DFT results

DFT-PBEsol predicts that a neutral P interstitial in In3Al5PAs7 (Cm) (48-atom cell, from the pure elements) has a ΔE<sub>f</sub> of 2.24 eV.

rev-vdW-DF2 predicts that a neutral sulfur vacancy (site 7 of 7) in trigonal ordered NbMoS<sub>3.5</sub>Se<sub>0.5</sub> (P3m1) (36-atom cell, from the pure elements) has a ΔE<sub>f</sub> of 2.92 eV.

DFT-HSE06 gives a neutral titanium vacancy in triclinic FeO<sub>5</sub>Ti<sub>2</sub> (P-1) (32-atom cell, from the pure elements) (remark: doubtful: two programs disagree under PBEsol) a ΔE<sub>f</sub> of 7.20 eV.

DFT-HSE06 predicts that a neutral H interstitial in ZnO (P3m1) (30-atom cell, O-rich) (remark: doubtful: it includes the strain energy of another functional's geometry) has a ΔE<sub>f</sub> of 1.81 eV.

mBEEF gives a neutral molybdenum vacancy in trigonal LiMo<sub>3</sub>O<sub>8</sub>Y (P3m1) (26-atom cell, from the pure elements) (remark: doubtful: it includes the strain energy of another functional's geometry) a ΔE<sub>f</sub> of 3.81 eV.

DFT-r2SCAN gives neutral scandium on the lanthanum site in monoclinic LaO<sub>3</sub>Sc (P2<sub>1</sub>/m) (30-atom cell, from the pure elements) a ΔE<sub>f</sub> of 1.11 eV.

DFT-r2SCAN predicts that neutral hafnium on the lanthanum site in tetragonal Hf<sub>2</sub>Ir<sub>2</sub>La (I4/mmm) (25-atom cell, from the pure elements) has a ΔE<sub>f</sub> of 1.74 eV.

DFT-HSE06 gives a neutral phosphorus vacancy (site 3 of 4) in monoclinic ordered Ga<sub>1.25</sub>Al<sub>0.75</sub>NP (Pm) (32-atom cell, from the pure elements) (remark: doubtful: it includes the strain energy of another functional's geometry) a ΔE<sub>f</sub> of 2.28 eV.

HSE06+D3(BJ) predicts that a neutral sulfur vacancy in trigonal HfS<sub>6</sub>TaZr (P312) (27-atom cell, from the pure elements) (remark: doubtful: it includes the strain energy of another functional's geometry) has a ΔE<sub>f</sub> of 3.82 eV.

PET-OMat-S (machine-learned potential) predicts that a neutral Al vacancy in Hf2Ti3Al2C3 (R-3m) (40-atom cell, from the pure elements) has a ΔE<sub>f</sub> of 2.52 eV.

DFT-r2SCAN gives a neutral antimony vacancy (site 1 of 2) in monoclinic La<sub>5</sub>Sb<sub>6</sub>Y (C2/m) (36-atom cell, from the pure elements) a ΔE<sub>f</sub> of 3.48 eV.

LDA+SOC predicts that a neutral niobium vacancy in cubic Ir<sub>7</sub>Nb (Fm-3m) (32-atom cell, Nb-rich) (remark: doubtful: it includes the strain energy of another functional's geometry) has a ΔE<sub>f</sub> of 3.58 eV.

DFT-PBEsol gives neutral mercury on the tellurium site (next to 1 Cd and 3 Hg) in trigonal ordered Cd<sub>0.5</sub>Hg<sub>0.5</sub>Se<sub>0.5</sub>Te<sub>0.5</sub> (P3m1) (32-atom cell, from the pure elements) a ΔE<sub>f</sub> of 1.41 eV.

DFT-PBEsol gives a neutral carbon vacancy (next to 2 Ta) in triclinic C<sub>3</sub>Ta<sub>2</sub>Y<sub>2</sub> (P-1) (35-atom cell, from the pure elements) a ΔE<sub>f</sub> of 1.88 eV.

DFT-r2SCAN gives a neutral boron interstitial defect in tetragonal In<sub>3</sub>Mg<sub>12</sub>Pd (P4/mmm) (32-atom cell, from the pure elements) a ΔE<sub>f</sub> of 1.36 eV.

DFT-HSE06 gives a neutral native platinum interstitial in tetragonal Au<sub>2</sub>Pt (I4/mmm) (27-atom cell, Au-rich) (remark: doubtful: it includes the strain energy of another functional's geometry) a ΔE<sub>f</sub> of 6.04 eV.

MACE-MPA-0 (machine-learned potential) predicts that a neutral Si vacancy in CaFeNiSi2 (I-4m2) (45-atom cell, from the pure elements) has a ΔE<sub>f</sub> of 2.98 eV.

DFT-r2SCAN predicts that a neutral Cr interstitial in MnCr2GeSe6 (R3) (30-atom cell, from the pure elements) has a ΔE<sub>f</sub> of -1.36 eV.

DFT-HSE06 gives a neutral Ag-on-Ca antisite in CaYAgIn (F-43m) (32-atom cell, from the pure elements) (remark: doubtful: it includes the strain energy of another functional's geometry) a ΔE<sub>f</sub> of 0.95 eV.

WC predicts that a neutral carbon vacancy (next to 6 Mo) in trigonal Al<sub>2</sub>C<sub>2</sub>Mo<sub>3</sub>Nb (P3m1) (32-atom cell, from the pure elements) (remark: doubtful: it includes the strain energy of another functional's geometry) has a ΔE<sub>f</sub> of 0.45 eV.

SCAN+rVV10 gives a neutral sulfur vacancy (site 6 of 8) in rhombohedral Nb<sub>2</sub>S<sub>8</sub>TaW (R3m) (36-atom cell, from the pure elements) (remark: doubtful: it includes the strain energy of another functional's geometry) a ΔE<sub>f</sub> of 2.51 eV.

DFT-r2SCAN gives neutral aluminum on the tungsten site in orthorhombic Al<sub>2</sub>MnO<sub>8</sub>W (Cmmm) (48-atom cell, from the pure elements) (remark: doubtful) a ΔE<sub>f</sub> of 3.26 eV.

DFT-r2SCAN predicts that a neutral selenium vacancy in orthorhombic Al<sub>2</sub>CaS<sub>2</sub>Se<sub>2</sub> (Cccm) (56-atom cell, from the pure elements) has a ΔE<sub>f</sub> of 3.65 eV.

DFT-PBEsol gives neutral hafnium on the zirconium site (site 3 of 3) in monoclinic HfN<sub>7</sub>Zr<sub>6</sub> (C2/m) (28-atom cell, from the pure elements) a ΔE<sub>f</sub> of 0.11 eV.

rMS-RPBEl predicts that a neutral indium vacancy (site 4 of 4) in triclinic As<sub>7</sub>Ga<sub>3</sub>In<sub>4</sub> (P1) (28-atom cell, from the pure elements) (remark: doubtful: it includes the strain energy of another functional's geometry) has a ΔE<sub>f</sub> of 2.95 eV.

SevenNet-0 (machine-learned potential) gives neutral iron on the niobium site in tetragonal FeIr<sub>2</sub>Nb (P4/mmm) (32-atom cell, from the pure elements) a ΔE<sub>f</sub> of 0.95 eV.

DFT (LDA) predicts that a neutral platinum vacancy in cubic AlHfLiPt (F-43m) (32-atom cell, from the pure elements) has a ΔE<sub>f</sub> of 5.47 eV.

DFT-PBEsol gives a neutral oxygen vacancy (site 2 of 2) in orthorhombic Cu<sub>3</sub>La<sub>4</sub>O<sub>4</sub>S<sub>4</sub> (Fmm2) (30-atom cell, from the pure elements) (remark: doubtful: it relaxed to a cell whose proportions differ from the given one's by over 8%) a ΔE<sub>f</sub> of 3.23 eV.

DFT-r2SCAN gives a neutral selenium vacancy in rhombohedral ordered PbSnSe<sub>0.5</sub>Te<sub>1.5</sub> (R-3m) (32-atom cell, from the pure elements) a ΔE<sub>f</sub> of 2.45 eV.

DFT-HSE06 gives neutral aluminum on the platinum site in cubic AlCuPtTi (F-43m) (32-atom cell, from the pure elements) (remark: doubtful: it includes the strain energy of another functional's geometry) a ΔE<sub>f</sub> of 3.02 eV.

PBEsol+D3(BJ) gives a neutral arsenic vacancy in tetragonal ordered In<sub>0.5</sub>Al<sub>0.5</sub>As<sub>0.5</sub>Sb<sub>0.5</sub> (P-4m2) (32-atom cell, from the pure elements) (remark: doubtful: it includes the strain energy of another functional's geometry) a ΔE<sub>f</sub> of 2.89 eV.

DFT-PBEsol predicts that a neutral carbon interstitial defect in hexagonal AlGeLa (P-6m2) (24-atom cell, from the pure elements) has a ΔE<sub>f</sub> of 1.36 eV.